Simulation summary

r2SCAN meta-GGA predicts that Y2Al2SnSi (yttrium aluminum tin silicide) (Amm2, #38) has an interband ε2 (3 eV) of 19 and an interband ε2 (5 eV) of 8.2.